{"compound": "TiN(111) capped by 1 ML O in the next-layer N positions, with one in three O bearing H", "system": "reaction O-H* + HfCl4 → O-HfCl3* + HCl at a full inhibitor layer of trimethoxy(propyl)silane (bound by Si(nPr)(OMe)3 + H* → SiC5H13O2* + CH4O; 1.8 per nm²), 1.62 nm² surface unit cell", "method": "rev-vdW-DF2//r2SCAN+rVV10", "remark": "not checked against measurements; other bonds change too; the separated products may be too high", "ΔE_rxn (separated reactants → separated products) [eV]": -0.42}
{"compound": "the gas-phase reaction Ru(CH2CHCH2)2(cod) → RuH(CH2CHCH2)(cod) + CH2CCH2", "system": "cod: 1,5-cyclooctadiene", "method": "r2SCAN+rVV10//PBE0-D3(BJ)", "remark": "not checked against measurements", "enthalpy change for the reaction at 298 K [kJ mol⁻¹]": 228.2}